Calculated properties

Crystal	Space group	Case	Method	Result
BeCN2	I-42d	-	PET-MAD-S 1.6 (machine-learned potential)	ΔHf -0.57 eV atom⁻¹
PdCu	R-3m	-	DFT (LDA)	D(E) averaged from about 0.4 eV below to about 0.4 eV above EF 1.030 states/eV per atom
InAl2GaAs2Sb2	Pm	-	LMBJ	me* 0.12 m₀
ThSeF2	Pmmn	-	revM06	computed VBM–CBM gap 5.10 eV
KLaTi2O6	C2/m	-2% axial strain in the [010] direction	MACE-MPA-0 (machine-learned potential)	strain-induced change in total energy 2.953 meV per atom; uniaxial tensile stress (negative in compression) -2.747 GPa
YNaSTe	R3m	on the lattice of YInSTe	M06	computed lowest direct band-gap energy E_dir 3.155 eV
RuPt3Ni2	P3m1	in the unit cell of RuCo3Ni2	DFT-r2SCAN	D(E) averaged from about 0.2 eV below to about 0.2 eV above EF 1.042 states/eV per atom; spin polarisation near the Fermi level -32.75 %; largest on-site spin moment 0.812 μ_B
CsKBe2Br6	Cm	-	evGW0@PBEsol	computed VBM–CBM gap 6.94 eV
Mg2CuPt3Zn6	Imm2	-	DFT-r2SCAN	ρ_calc 9.552 g/cm^3; nearest-neighbor distance averaged over all atoms 2.585 Å; lattice parameter a 5.038 Å; unit cell dimension b 8.551 Å; unit-cell edge length c 8.794 Å; mean separation ⟨d⟩ between platinum and its 6 closest neighbors 2.585 Å
Mg4CdZnO6	P-3m1	-0.8% axial strain in the [0001] direction	DFT-PBEsol	strain-induced change in total energy 0.606 meV per atom; uniaxial tensile stress (negative in compression) -2.195 GPa
Cd2HgSnS4	Pmm2	-	PET-OMat-S (machine-learned potential)	mean atomic volume 28.3 Å³ per atom
HfPdAgAl	F-43m	-	DFT-r2SCAN	ρ_calc 10.31 g/cm^3; nearest-neighbor distance averaged over all atoms 2.800 Å; lattice parameter a 6.466 Å; average of the 8 shortest interatomic distances from the Al site 2.800 Å